Computed values

K₂S₂ (potassium disulfide) [P6₃/mmc] by r2SCAN+rVV10 -> E(VB) − E(VB−1) 0.00 eV